Simulation summary

trigonal SiO2(01-11) with a SnTe(100) overlayer / r²SCAN+rVV10 / shortest interfacial contact distance 2.03 Å
GeAsSe(001) with a Mo3Ga(100) overlayer / r²SCAN+rVV10 / shortest interfacial contact distance 2.48 Å / interface dipole potential step ΔV -1.10 eV
PrN(100)/GaAs(100) junction / r²SCAN+rVV10 with HSE06 band edges (remark: 4f levels left out) / valence-band offset (PrN minus GaAs) -0.379 eV / conduction-band offset (PrN minus GaAs) -1.27 eV
SrSb2O6(10-11) with a Nb2AlC(0001) overlayer, fit 3 / r²SCAN+rVV10 (remark: this method failed a lab check: work of separation) / work of separation W_sep 3.83 J m-2